LiMnAl₂ (space group P4/mmm) by r2SCAN => energy above the convex hull of competing phases 51 meV per atom, density of states at the Fermi energy 0.38 per eV per atom
Ni₂Pd₂PtAg (space group P4/mmm) by r2SCAN (remark: with spin-orbit coupling) => energy above the convex hull of competing phases 31 meV per atom
ZnNiSb₂O₅ (space group P-1) by r²SCAN+U+rVV10 => energy above the convex hull of competing phases 67 meV per atom
Re₂TcO₆ (space group P-31m) by r2SCAN => energy above the convex hull of competing phases 36 meV per atom
Sc3N (space group P-3m1) by r2SCAN => energy above the convex hull of competing phases 38 meV per atom, density of states at the Fermi energy 0.44 per eV per atom
Nb₃Mn₃ZnSi₂ (space group P-6) by r2SCAN => energy above the convex hull of competing phases 45 meV per atom
NaRh₂NbO₆ (space group P6₃/m) by r2SCAN => energy above the convex hull of competing phases 40 meV per atom, E_coh 5.32 eV per atom
CaYNiFeO₆ (space group Pc) by r²SCAN+U => energy above the convex hull of competing phases 4 meV per atom
YGe3N3 (space group P1) by r2SCAN => energy above the convex hull of competing phases 90 meV per atom
Fe₃Ni₃Sb₄ (space group Pm) by r²SCAN+rVV10 => energy above the convex hull of competing phases 18 meV per atom, density of states at the Fermi energy 0.49 per eV per atom
Ag2TaNbTe5 (space group P-1) by r²SCAN+rVV10 => energy above the convex hull of competing phases 39 meV per atom, E_coh 4.09 eV per atom, density of states at the Fermi energy 0.27 per eV per atom
Co₇Pt₂B (space group Cmcm) by r2SCAN (remark: with spin-orbit coupling) => energy above the convex hull of competing phases 102 meV per atom
CuSnP (space group P-3m1) by r²SCAN+rVV10 => energy above the convex hull of competing phases 54 meV per atom, E_coh 3.76 eV per atom, density of states at the Fermi energy 0.35 per eV per atom
Ag3CuTeSe (space group I213) by HSE06+D3 (remark: with spin-orbit coupling) => energy above the convex hull of competing phases 51 meV per atom
CaPtH₆ (space group F-43m) by r2SCAN => energy above the convex hull of competing phases -30 meV per atom
thallium antimony sulfide (TlSbS₂) (space group R-3m) by r²SCAN+rVV10 => energy above the convex hull of competing phases 45 meV per atom